HISS gives a Ge-centred dangling bond with Si₂Ge back-bonds near the SiO₂/Si₀.₅Ge₀.₅(001) interface with Si₀.₅Ge₀.₅ at its own relaxed lattice constant (0.5 Å into the Si0.5Ge0.5 from interface 2, total charge 0, reaction: Ge• + H2 → Ge-H + H) (remark: one path at one site in one model; the same calculation in HSE06 missed its lab check) a reaction energy for infinitely separated reactants and products of 1.16 eV.